one-shot HSE06 on r²SCAN+rVV10 orbitals and geometries gives a slab model of the orthorhombic Pbcn HfO2 (110) surface (free-standing, 4 cation layers) (indexed on a 4.9 × 5.7 × 5.2 Å cell, with 2 H2O taken up on each face per 39 Å² cell) (remark: this method missed its lab check; sensitive to the arrangement of H; the k-mesh can miss a band edge) an ionisation energy (from the bulk band edge, mean of both faces) of 8.14 eV.
HSE06 on r²SCAN+rVV10 geometries predicts that a T-phase (P42/nmc) ZrO2 (101) film with 2 layers of metal ions and vacuum on both sides (indexed on a 3.6 × 3.6 × 5.2 Å cell, bare) (remark: not checked against measurements; the k-mesh can miss a band edge) has an ionisation energy (mean of both faces) of 7.83 eV, an electron affinity (mean of both faces) of 2.37 eV and a calculated band gap (counting any surface states) of 5.5 eV.
r²SCAN+rVV10 gives a T-phase (P42/nmc) Hf0.5Zr0.5O2 (001) film with 6 layers of metal ions and vacuum on both sides (indexed on a 3.6 × 3.6 × 5.2 Å cell, Hf and Zr in alternate planes, with 1 NH3 taken up on each face per 26 Å² cell) (remark: not checked against measurements; the film left that phase as it relaxed, and what it became depends on the search; sensitive to the arrangement of H; the k-mesh can miss a band edge) an ionisation energy (mean of both faces) of 5.34 eV, an electron affinity (mean of both faces) of 0.77 eV and a calculated band gap (counting any surface states) of 4.6 eV.